Simulation summary

We ran LAK with a full core hole on r2SCAN geometries on an O atom (neighbours In at 2.09 Å (which has 5 O), In at 2.10 Å (6 O), In at 2.13 Å (5 O)) in indium zinc oxide (amorphous, 5 In per 1 Zn) (melt-quench model no. 6, without defects, 1 eV smearing, energy calibration from the experimental ZnO peak position) (remark: not checked against measurements; a learned potential made the glass) and found that its σ_peak (O K-edge absorption, 1st of 3 peaks) is 1.01 Mb, its oxygen K-edge photoabsorption cross section at peak 2 of 3 is 0.64 Mb and its σ_peak (O K-edge XAS, peak 3 of 3) is 0.65 Mb. We ran r2SCAN ΔSCF on r2SCAN+rVV10 geometries on a surface Al atom (bonded to 3 O, and to Br of the adsorbate; 0.1 Å below the adsorbate-free surface's top heavy atom) beside reacted HBr (split into Br (on Al) and H (on O)) on clean amorphous Al2O3 (adsorbate coverage of 0.90 per nm²) (remark: its lab check passed, but had no case like this; one small patch, and a learned potential made the glass; other products may be lower) and found that its Al 2p3/2 relative binding energy (substrate line set to zero) is -0.10 eV, its Al 2p3/2 core-level shift excluding final-state screening, relative to the same line of the substrate is -0.26 eV and its final-state component of the Al 2p3/2 CLS (referenced to the substrate line) is 0.16 eV. When a Zn atom (bonded to 4 O; to 3 O without the defect; 3.66 Å from the defect) at an O vacancy holding two H (charge 0; as two H on metals; the missing O was bonded to 2 Ga and 1 Zn; nearest metals Zn at 1.7 Å, Ga at 2.3 Å, Ga at 2.3 Å, Zn at 3.4 Å and Ga at 3.4 Å) in gallium zinc oxide (amorphous, 1 Ga per 2 Zn) is calculated with DFT (r2SCAN) (remark: not checked against measurements; a learned potential made the glass; with the core hole its sign may differ), the initial-state chemical shift of the Zn 1s binding energy from its mean in the defect-free film is 0.62 eV and the defect-induced initial-state shift in the Zn 1s binding energy of the same atom is -0.33 eV. When an O atom (neighbours Ga at 1.87 Å (which has 4 O), Ga at 1.88 Å (4 O), Ga at 1.97 Å (4 O); 1.99 Å from the defect) at an O vacancy (charge +2; the missing O was bonded to 1 In and 2 Ga; nearest metals Ga at 2.1 Å, Ga at 2.3 Å, In at 2.4 Å, Ga at 3.1 Å and Ga at 3.2 Å) in indium gallium oxide (amorphous, 1 In per 5 Ga) is calculated with DFT (r2SCAN) (remark: such values missed their lab check; a learned potential made the glass; includes a lasting rearrangement of the glass), the C_Q (e²qQ/h) of ¹⁷O is 4.12 MHz and the η_Q is 0.43.